NaMnCl3 [R-3], neutral Cl vacancy, 30-atom cell, from the pure elements
functional: PBEsol
formation energy: 3.69 eV

BaIr$_{4}$Si$_{4}$ [#87], substitutional Sb impurity at the Si site, site fraction 1/12
functional: rev-vdW-DF2
density of states within about 0.4 eV of the Fermi level: 0.302 states/eV per atom